Crystal, Space group, Case, Theory, Remark, Direction-averaged hole mass mh (harmonic mean) [m₀]
C20H10N2, P-1, at 1.5 GPa, TASK, doubtful, 2.447